[r2SCAN] Ge2NiPdPt2 (space group P-4m2, #115): formation energy = -0.37 eV/atom
[r²SCAN+SOC] CHf6Sb (space group R-3, #148) (remark: doubtful: it includes the strain energy of another functional's geometry): formation energy = -0.42 eV/atom